Calculated properties

We ran DFT-r2SCAN on Ta₃GaN [Cmcm] and found that its shear modulus is 108 GPa, its Young's modulus is 283 GPa, its Poisson ratio is 0.31, its density is 14.6 g/cm³, its hydrostatic bulk modulus is 245 GPa and its universal anisotropy index is 0.59.